First-principles data

Task: estimate the DD-RSH-CAM result for a Cl dopant on a Si site in C40 molybdenum disilicide (remark: this charge state isn't settled).
Answer: shortest Cl–Mo bond length, q = -1 2.43 Å, Cl off-site displacement, q = -1 0.32 Å, shortest Cl–Mo bond length, q = -3 2.36 Å and Cl off-site displacement, q = -3 0.33 Å

Q: What does transition-state theory on optB88-vdW//r²SCAN+rVV10 give for the reaction Ru(tmm)(CO)3 → C7H5O3Ru* + H* (by C-H scission, and then H2O leaves to the gas; Ru(tmm)(CO)3 = tricarbonyl(trimethylenemethane)ruthenium) at a full inhibitor layer of acetic acid (bound by AcOH + OH* → C2H3O2* + H2O; 5.7 per nm²), less one molecule per cell, on wurtzite CoO(0001) with 5.7 bridging OH per nm² (a model of cobalt's native oxide) (1.40 nm² cell, gas at 10 Pa) (remark: not checked against measurements; from a constrained structure, not a true saddle; the highest top is that of the by-product's leaving; the true top may be higher; this method nearly closes the oxide's gap; with estimated vibrations)?
A: The log10 of the net turnover frequency in s⁻¹ at 150 °C, neglecting competing reactions is -13.2, the log10 of the net turnover frequency in s⁻¹ at 250 °C, neglecting competing reactions is -10.9 and the log10 of the net turnover frequency in s⁻¹ at 350 °C, neglecting competing reactions is -9.2.

Task: estimate the scalar-relativistic r²SCAN result for an isolated pair of neutral Rb and Sb atoms (lowest electronic state found, classical scattering by the repulsive part of the potential, Sb striking Rb at rest, by laboratory energy) (remark: not checked against measurements).
Answer: S$_n$ at 242 eV 643 eV Å², S$_n$ at 727 eV 1180 eV Å², S$_n$ at 2425 eV 2160 eV Å² and S$_n$ at 7274 eV 3390 eV Å²

Q: What does r²SCAN-D4//ωB97X-D3(BJ) give for the gas-phase dissociation CH2C≡CH → CHCCH + H (parent molecule: propargyl radical) (remark: not checked against measurements)?
A: The energy required to break the bond at T = 0 K is 3.89 eV.

Task: estimate the r²SCAN with HSE06 band edges result for a Fe dopant on a Si site in low quartz (silica) (growth conditions chosen to minimise the dopant's formation energy, chemical potentials of -2.59 eV (Fe) and -6.86 eV (Si) referenced to the elements) (remark: an unsure finite-size correction; not checked against measurements).
Answer: E$_f$(q = -2, E$_F$ = E$_{VBM}$) 12.40 eV

Q: What does HSE06//r²SCAN+rVV10 give for the reaction 1/2 F2(g) → F(surface) on initially unpassivated, dimerized silicon (100) in the buckled p(2×2) structure, after adsorbing 6.8 fluorine atoms per nm² (1.18 nm^2 surface supercell) (remark: r2SCAN+rVV10 missed its lab check on metals)?
A: The ΔE$_r$ averaged over coverage from 0 to this value is -4.78 eV and the coverage-averaged reaction energy, 5.1 nm⁻² → this coverage is -4.79 eV.

Task: estimate the PBE0-D3(BJ)//ωB97X-D3(BJ) result for the gas-phase dissociative electron attachment e⁻ + SnMe2(NMe2) → SnMe2⁻ + NMe2 (remark: not checked against measurements).
Answer: thermochemical threshold at 0 K 0.78 eV

Task: estimate the PBE0-D3(BJ)//ωB97X-D3(BJ) result for the gas-phase formation of Sc(SiH$_3$)Cl$_2$ and HCl from ScCl$_3$ and SiH$_4$ by silylation (remark: not checked against measurements; the saddle lies below the separated products).
Answer: enthalpy barrier at 298 K with respect to the free reactants on the singlet potential energy surface 137.4 kJ/mol

Q: What does PBE0-D3(BJ) on r²SCAN+rVV10 geometries give for the reaction Al-O + HF → Al-F + H-O of one molecule with one Al-O bond in HfAl$_2$O$_5$ in the amorphous state (one representative bond, d(Al–O) = 1.82 Å, forming ∠Al–O–Al = 98° and 132°, attacked Al bound to 5 O, leaving O to 3 Al) (remark: a learned potential made the glass; the molecule splits at another bond first; the attacked bond doesn't fully break)?
A: The calculated Γ-point electronic gap of the cell in the reaction's final state is 6.63 eV.

Task: estimate the RPBE//r²SCAN+rVV10 result for the removal of one surface atom as ZnF2(g) on fluorinated wurtzite ZnO(0001), with 5.6 bridging F per nm², after adsorbing 0.9 HF per nm² (1.08 nm² cell) (remark: not checked against measurements; a rebuilt layer, which a real surface needn't reach; an upper bound; the polar slab has an unscreened field).
Answer: E$_{rem}$, lowest value among the sites found, any ligands sourced from the surface 2.77 eV

Task: estimate the RPBE//rev-vdW-DF2 result for NiSi(111), Ni/Si-terminated: cyclo[CH$_2$CH$_2$CH$_2$CHCH]* → cyclo[CH$_2$CH$_2$CHCHCH]* + H* (remark: not checked against measurements).
Answer: reaction energy at infinite separation of the adsorbed species -0.41 eV

Q: What does hybrid DFT (HSE06) give for a vacancy of As next to interstitial H in CuAu-I ordered InGaAs2 in P-4m2 (an ordered alloy, in its lowest form at each charge) (remark: not checked against measurements)?
A: The P$_{min}$ (q = +2, E$_F$ at VBM), lowest principal value of the elastic dipole tensor P$_{ij}$ (P > 0 for expansion) is -1.7 eV, the median eigenvalue of P$_{ij}$ for q = +2 and E$_F$ = E$_v$ (positive = lattice expansion) is 1.4 eV and the largest elastic dipole eigenvalue at charge +2, Fermi energy at the valence-band maximum (positive if the lattice expands) is 11.3 eV.

Q: What does LAK give for a stack of monoclinic ZrO2(010) between TiN(001) electrodes (interface 2) (remark: one small model of the interface; the same calculation in HSE06 failed its lab check on electron barriers)?
A: The valence band offset between the electrode Fermi level and the oxide VBM is 3.91 eV.

Task: estimate the rev-vdW-DF2 result for the transition state for inward diffusion of O at Al$_3$Sc(111) with mixed Al/Sc termination (1.1 × 10¹⁴ O atoms/cm², between the preferred adsorption site and the preferred site up to 2.15 Å below the surface).
Answer: O z-coordinate relative to the top atoms of the clean slab (positive towards vacuum) -0.98 Å, d$_{min}$(O–Al) 1.85 Å, d$_{min}$(O–Sc) 2.11 Å and Bader charge on O -1.74 e

Task: estimate the r²SCAN+rVV10//rev-vdW-DF2 result for an adlayer of PF3 on Si-terminated PtSi(011) (axes b < a < c) (1.58 nm² cell) (remark: not checked against measurements; lies above a mixture of thinner and denser layers in rev-vdW-DF2).
Answer: mean energy of adsorption per adsorbed species at 1.3 nm⁻² (more negative = stronger binding, zero = unbound) -0.69 eV, mean energy of adsorption per adsorbed species at 1.9 nm⁻² (more negative = stronger binding, zero = unbound) -0.69 eV, mean energy of adsorption per adsorbed species at 2.5 nm⁻² (more negative = stronger binding, zero = unbound) -0.78 eV, mean energy of adsorption per adsorbed species at 3.2 nm⁻² (more negative = stronger binding, zero = unbound) -0.78 eV, mean energy of adsorption per adsorbed species at 3.8 nm⁻² (more negative = stronger binding, zero = unbound) -0.83 eV and mean energy of adsorption per adsorbed species at 4.4 nm⁻² (more negative = stronger binding, zero = unbound) -0.78 eV

Q: What does PBE0-D3(BJ)//ωB97X-D3(BJ) give for electron-impact cracking of MoF$_2$Cl$_4$ gas to MoFCl$_4$⁺ + F + 2e⁻ (remark: not checked against measurements)?
A: The thermochemical threshold at 0 K is 12.10 eV.

Q: What does PW6B95-D3(BJ)//ωB97X-D3(BJ) give for the product complex of the gas-phase ligand exchange TiF4 + AlCl3 → TiClF3 + AlCl2F (singlet) (remark: not checked against measurements)?
A: The relative enthalpy ΔH at 298 K (isolated reactants taken as zero) is -109.6 kJ/mol.

Q: What does PBEsol ΔSCF on r²SCAN+rVV10 geometries give for an As atom (bonded to 3 Ru of the surface) of reacted AsH3 (split into As (on Ru) and 3 × H (on Ru)) on O-precovered Ru(0001) (0.25 ML, hcp sites, 2×2) (at a coverage of 0.99/nm²) (remark: its lab check passed, but had no case like this; its calibration, in a metal, may not carry over; other products may be lower)?
A: The As 3d5/2 BE (vs. E$_F$, one-point calibration to experiment) is 40.48 eV.

Task: estimate the r²SCAN+rVV10 result for a 4-layer stack of BN in Ab Ba Ab Ba stacking (stacking notation starts at the bottom, capitals mark anions) (remark: not checked against measurements).
Answer: change in average atomic-site electrostatic potential from layer 1 to layer 2 (numbered from the bottom up) 26.0 mV, areal density of electrons transferred upward from layer 1 to layer 2 -0.17 ×10¹² cm⁻², change in average atomic-site electrostatic potential from layer 2 to layer 3 (numbered from the bottom up) 0.0 mV, areal density of electrons transferred upward from layer 2 to layer 3 0.00 ×10¹² cm⁻², change in average atomic-site electrostatic potential from layer 3 to layer 4 (numbered from the bottom up) -26.0 mV and areal density of electrons transferred upward from layer 3 to layer 4 0.17 ×10¹² cm⁻²

Task: estimate the rev-vdW-DF2 result for CuAl$_2$(001) (θ phase, Al termination) with N on one top-plane Al site (N shifts off the site during geometry optimization) (remark: this method missed its lab check on pure metals; reference state: metastable, as a structure with a displaced host atom lies lower).
Answer: impurity segregation energy, E(this site) − E(same site type 4.7 Å deep) -0.42 eV

Task: estimate the r²SCAN+rVV10 result for a C atom (bonded to 2 C and N) of intact adsorbed aniline on bare a-InGaZnO$_4$ surface (at a coverage of 0.86/nm²) (remark: one small patch, and a learned potential made the glass).
Answer: interatomic distance between bonded C atoms 1.39 Å, r(C-N) 1.43 Å and height along the surface normal, measured from the adsorbate-free slab's topmost heavy atom 0.8 Å

Task: estimate the ωB97M-V/SMD//B3LYP-D4 result for the third transition state in the aqueous cleavage of the Si-O bond of SiF2-O in the ring SiF2O(SiH2O)2 (a cluster model of strained SiO2) by F⁻ (3 further explicit waters, etchant at 1 mol/L, associative path; at this point: Si-O breaks and 3 H transfers).
Answer: Si-O WBO (bond to leaving group) 0.45, IAO atomic charge at the Si centre 1.91 e and IAO charge on the leaving O -0.99 e

Q: What does rev-vdW-DF2//r²SCAN+rVV10 give for the etch step *Ga + *OH + HCl(g) + H2O(g) → *Ga-Cl + H2O(g) + H2O(g) (HCl turning OH into H2O, with H2O as the proton's relay) on GaN(10-10), with one OH on each top Ga and one H on each top N (0.99 nm² cell) (remark: not checked against measurements)?
A: The activation barrier (from an intermediate) is 0.29 eV, the transition state energy E$_{TS}$ referenced to the free reactants is -0.90 eV, the reverse activation energy relative to the adsorbed products is 0.44 eV and the max(E$_{later}$ − E$_{earlier}$) over all pairs of states on the reaction pathway, desorption included is 0.80 eV.

Task: estimate the RPBE//rev-vdW-DF2 result for Ni(dmap) adsorbed on Ni-terminated δ-Ni2Si(100) (axes b < a < c) (dmap: 1-dimethylamino-2-propoxide) (remark: the same calculation in rev-vdW-DF2 missed its lab check).
Answer: formation energy referenced to solid Ni and gas-phase CH$_4$, H$_2$O, NH$_3$ and H$_2$ 5.10 eV

Task: estimate the ωB97M-V/SMD//B3LYP-D4 result for the aqueous cleavage of the Si-Si bond of SiF-Si at a corner of a ten-atom cage cut from silicon and capped with H, as on a (111) face (a cluster model of silicon) by F⁻ (microsolvated by 3 extra waters, 1 mol/L etchant, associative route) (remark: this method missed its lab check).
Answer: electronic energy ΔE of the product complex referenced to the free reactants -140.1 kJ/mol

Task: estimate the scalar-relativistic r²SCAN result for the Kr–Bi pair (neutral atoms, isolated) (lowest state found, positive when the dipole vector (− to +) points toward Bi).
Answer: net electric dipole at a pair distance of 0.8 Å -3.72 D, net electric dipole at a pair distance of 0.9 Å -3.38 D, net electric dipole at a pair distance of 1 Å -3.36 D, net electric dipole at a pair distance of 1.1 Å -3.59 D, net electric dipole at a pair distance of 1.2 Å -3.92 D and net electric dipole at a pair distance of 1.3 Å -4.24 D

Task: estimate the transition-state theory on optB88-vdW//r²SCAN+rVV10 result for the reaction O-H* + Ru(tmm)(CO)3 → O-Ru(CO)3(tmm·H)* (Ru(tmm)(CO)3 = tricarbonyl(trimethylenemethane)ruthenium) at a full inhibitor layer of butanethiol (bound by BuSH + OH* → C4H9S* + H2O; 3.1 per nm²), less one molecule per cell, on amorphous Ta$_2$O$_5$ with 4.7 OH/nm² (supercell area 1.27 nm², p$_{gas}$ = 10 Pa) (remark: not checked against measurements; an unconfirmed saddle; one patch of a glass that a learned potential made; the product can fall back, so it assumes a further step that takes 1 s; the slab has a lower form; with estimated vibrations).
Answer: log10 of the net turnover frequency in s⁻¹ at 150 °C, neglecting competing reactions -1.5, log10 of the net turnover frequency in s⁻¹ at 250 °C, neglecting competing reactions -3.6 and log10 of the net turnover frequency in s⁻¹ at 350 °C, neglecting competing reactions -5.3

Q: What does PBE0-D3(BJ)//ωB97X-D3(BJ) give for electron-impact cracking of NCl$_2$ gas to NCl⁺ + Cl + 2e⁻ (remark: not checked against measurements)?
A: The thermochemical threshold at 0 K is 13.00 eV.

Q: What does B2GP-PLYP-D3(BJ)//ωB97X-D3(BJ) give for the gas-phase dissociative ionization e⁻ + SnCl(NH2)3 → SnCl(NH2)2⁺ + NH2 + 2 e⁻ (remark: not checked against measurements)?
A: The thermochemical threshold at 0 K is 10.33 eV.

Task: estimate the harmonic transition-state theory on RPBE//rev-vdW-DF2 result for *CHCCHO + *O → *CHCCO + *OH on Cu(111).
Answer: log10 of the forward reaction rate per site in s⁻¹ at unit coverages and 200 °C 5.7, log10 of the forward reaction rate per site in s⁻¹ at unit coverages and 300 °C 7.2, log10 of the forward reaction rate per site in s⁻¹ at unit coverages and 400 °C 8.2 and log10 of the site-normalized backward rate constant in s⁻¹ at unit coverages, 300 °C 3.1

Q: What does r²SCAN on r²SCAN+rVV10 geometries give for the reaction Si-O + HCl → Si-Cl + H-O of one molecule with one Si-O bond in Si$_2$N$_2$O in the amorphous state (one bond chosen as representative, 1.6 Å long, coordination 3 O + 1 N at the attacked Si and 2 Si at the leaving O, angle at that O 145°) (remark: not checked against measurements; a learned potential made the glass)?
A: The reactant complex energy with respect to the isolated molecule and the empty glass is 2.37 eV.

Task: estimate the rev-vdW-DF2 result for the reaction SiI4* → SiI3* + I* on Si-terminated IrSi(011) (axes b < a < c) (remark: this method missed its lab check; it probably has a faster way to split; an earlier saddle may be higher; a reactant or product has no intact minimum).
Answer: transition-state energy referenced to the vapor-phase reactant -1.32 eV